Calculated properties

We ran r2SCAN meta-GGA on Nb8 Pd1 Sb4 Si2 (space group I-42m, #121) and found that its magnitude of the Pd quadrupole coupling constant is 20.0 MHz, its highest NQR transition frequency for Pd is 6.01 MHz, its electric field gradient V_zz at Si is 3.52 ×10²¹ V/m², its electric field gradient asymmetry η at the silicon nucleus is 0.16, its electric field gradient V_zz at Sb is 6.07 ×10²¹ V/m² and its electric field gradient asymmetry η at the antimony nucleus is 0.12.